First-principles data

Calculations on P substituting for Ge in SnSiGe2 (P-4m2) (1 in 16) with r2SCAN yield a substitution energy of 0.44 eV.

With PBE, we obtain for a Ta substitutional on Ti in titanium silicide (TiSi) (Cmmm) (sublattice concentration 1/16) (remark: doubtful: it includes the strain energy of another functional's geometry) a substitution energy of 0.58 eV.

With r2SCAN, we obtain for a Cr substitutional on Ti (site 2 of 4) in Ti₆CN₅ (P2/m) (sublattice concentration 1/12) (remark: doubtful: it includes the strain energy of another functional's geometry) a substitution energy of 2.51 eV.

With MACE-MPA-0 (machine-learned potential), we obtain for Pt substituting for Ir in IrCo3Si4 (R3) (1 in 4) a substitution energy of 0.68 eV.

With MACE-MPA-0 (machine-learned potential), we obtain for a C substitutional on N (site 1 of 6) in indium gallium aluminum nitride (InGaAl₄N₆) (Cm) (sublattice concentration 1/24) a substitution energy of 3.44 eV.

With PBEsol, we obtain for a P substitutional on B (site 3 of 3) in hP12-WB₂ (P6₃/mmc) (sublattice concentration 1/32) a substitution energy of 4.51 eV.

Calculations on Ga substituting for W in WMoS2Se2 (P-6m2) (1 in 4) with PBE (remark: doubtful: it includes the strain energy of another functional's geometry) yield a substitution energy of 3.77 eV.

Calculations on Ga substituting for Ge in SrPd2Ge2 (I4/mmm) (1 in 10) with PET-MAD-S 1.6 (machine-learned potential) yield a substitution energy of -0.09 eV.

Calculations on an Al substitutional on Zn (next to 4 S) in CdZn₃S₃Se (P3m1) (at a (0001) biaxial strain of +3% (ordered structure's axes), site fraction 1/12) with r2SCAN (remark: doubtful: it includes the strain energy of another functional's geometry) yield a substitution energy of 0.85 eV.

Calculations on a Br substitutional on S in Cd₃SeS₂ (Imm2) (sublattice concentration 1/10) with r2SCAN (remark: doubtful) yield a substitution energy of 0.99 eV.

Calculations on a Cl substitutional on S in a sheet of tungsten sulfide (WS₂) (sublattice concentration 1/24) with PET-OMat-S (machine-learned potential) yield a substitution energy of 0.63 eV.

With r2SCAN, we obtain for an O substitutional on N (next to 3 Al and 1 In) in indium aluminum nitride (InAlN₂) (P3m1) (sublattice concentration 1/18) a substitution energy of -1.34 eV.

With optB88-vdW, we obtain for a Cu substitutional on Ni in Ni₂AgSn intermetallic (Fm3̄m) (sublattice concentration 1/16) (remark: doubtful: it includes the strain energy of another functional's geometry) a substitution energy of 0.18 eV.

With SevenNet-0 (machine-learned potential), we obtain for a Zn substitutional on Al in fluorite-type Al₂Cu (sublattice concentration 1/16) a substitution energy of 0.27 eV.

Calculations on Ag substituting for Ni (site 1 of 2) in CoNi3Si8 (Cmmm) (1 in 6) with r2SCAN yield a substitution energy of 3.97 eV.

Calculations on C substituting for P in GaP (P3m1) (1 in 18) with MACE-MPA-0 (machine-learned potential) yield a substitution energy of 2.28 eV.